Computed values

Within r²SCAN, niobium manganese germanide (NbMnGe) in P-62m is found to have a NN Mn–Ge separation of 2.46 Å and a NN Nb–Ge separation of 2.70 Å.
Within r²SCAN, intermetallic BaMgPd in P4/nmm is found to have a NN Mg–Pd separation of 2.76 Å and a NN Ba–Pd separation of 3.38 Å.
Within r2SCAN+rVV10, (N2H6)(C2O2N8) in P-1 is found to have a NN H–N separation of 1.05 Å, a NN O–N separation of 1.30 Å, a N–N nearest-neighbor distance of 1.31 Å and a NN C–N separation of 1.33 Å.
intermetallic Fe4Co5 in I4/mmm was studied in r²SCAN, where its NN Fe–Co separation equals 2.44 Å.
manganese cobalt aluminum carbide (MnCo2AlC) in P4/mmm was studied in r²SCAN, where its NN Co–C separation equals 1.88 Å, its NN Mn–C separation equals 1.88 Å and its NN Mn–Al separation equals 2.66 Å.
C24H40CoN2Si2 in P-1 was studied in r2SCAN+rVV10, where its NN H–C separation equals 1.08 Å, its C–C nearest-neighbor distance equals 1.35 Å, its NN N–C separation equals 1.40 Å, its NN Si–C separation equals 1.86 Å and its NN Co–C separation equals 2.06 Å.
Within r²SCAN, intermetallic Au2ZnIn in P4mm is found to have a NN Au–Zn separation of 2.67 Å and a NN Au–In separation of 2.70 Å.
GaMo4Te8 in F-43m was studied in r2SCAN+rVV10, where its NN Ga–Te separation equals 2.61 Å and its NN Mo–Te separation equals 2.64 Å.
Within r²SCAN, lithium manganese vanadium sulfide (Li3Mn3VS8) in R-3m is found to have a NN V–S separation of 2.41 Å, a NN Mn–S separation of 2.42 Å and a NN Li–S separation of 2.58 Å.
TlHgI in P4/nmm was studied in r2SCAN+rVV10, where its NN Tl–I separation equals 3.33 Å and its Hg–Hg nearest-neighbor distance equals 3.40 Å.
Within r2SCAN+rVV10, thallium manganese tin telluride (Tl3MnSn2Te6) in C2/m is found to have a NN Mn–Te separation of 2.87 Å, a NN Sn–Te separation of 3.04 Å and a NN Tl–Te separation of 3.28 Å.
Within r2SCAN+rVV10, PtY4Te2Se in P2/m is found to have a NN Y–Pt separation of 2.78 Å, a NN Y–Se separation of 2.90 Å and a NN Y–Te separation of 3.08 Å.
Within r²SCAN, cesium actinium fluoride (CsAcF4) in P4/mmm is found to have a NN Ac–F separation of 2.53 Å and a NN Cs–F separation of 3.01 Å.
Within r2SCAN+rVV10, zirconium(III) chloride (ZrCl3) in C2/m is found to have a NN Zr–Cl separation of 2.49 Å.
Within r²SCAN, palladium aluminum selenide (Pd8Al2Se) in C2/m is found to have a NN Pd–Al separation of 2.43 Å and a NN Pd–Se separation of 2.52 Å.
EuMg5Sb4 in P-3m1 was studied in r2SCAN+rVV10, where its NN Mg–Sb separation equals 2.83 Å and its NN Eu–Sb separation equals 3.30 Å.